| Crystal | Symmetry | System | Functional | Result |
|---|---|---|---|---|
| delafossite PdCoO2 | R-3m | under biaxial strain of -1.2% in the (0001) plane | r²SCAN | average DOS within approximately ±0.2 eV of the Fermi level 0.120 states/eV per atom; E(ε) − E(0) 3.908 meV/atom; average of the two in-plane principal stresses (tension taken as positive) -5.246 GPa |
| AgSc2Au | Fm-3m | - | WC | average DOS within approximately ±0.2 eV of the Fermi level 0.809 states/eV per atom; Fermi velocity averaged over the Fermi surface 4.041 10⁵ m/s |
| BaFe2C2 | I4/mmm | under biaxial strain of -3% in the (001) plane | SOGGA | average DOS within approximately ±0.2 eV of the Fermi level 0.887 states/eV per atom; E(ε) − E(0) 26.10 meV/atom; average of the two in-plane principal stresses (tension taken as positive) -9.815 GPa |
| CoNi4 | Immm | - | r²SCAN | average DOS within approximately ±0.2 eV of the Fermi level 1.069 states/eV per atom; DOS spin polarization near EF -73.84 %; largest atomic spin magnetic moment 1.992 μB |
| NiPt5Fe2 | I4/mmm | under biaxial strain of -3.6% in the (001) plane | HSE06 | average DOS within approximately ±0.2 eV of the Fermi level 0.364 states/eV per atom; DOS spin polarization near EF -31.32 %; largest atomic spin magnetic moment 3.788 μB; E(ε) − E(0) 42.70 meV/atom; average of the two in-plane principal stresses (tension taken as positive) -13.64 GPa |
| SnGe | P-3m1 | +1.6% biaxial strain in the (0001) plane | SCAN | average DOS within approximately ±0.2 eV of the Fermi level 0.200 states/eV per atom; Fermi velocity averaged over the Fermi surface 4.055 10⁵ m/s |
| Zr2Pd4ZnAl | P-3m1 | - | LDA | average DOS within approximately ±0.2 eV of the Fermi level 0.644 states/eV per atom |
| ZrAgCu | I4mm | - | PBEsol | average DOS within approximately ±0.2 eV of the Fermi level 0.529 states/eV per atom; Fermi velocity averaged over the Fermi surface 2.738 10⁵ m/s; arithmetic mean of the Voigt and Reuss shear moduli 25.98 GPa; Hill Young's modulus EH 73.24 GPa; single-crystal elastic constant C11 140.4 GPa; single-crystal elastic constant C12 139.6 GPa |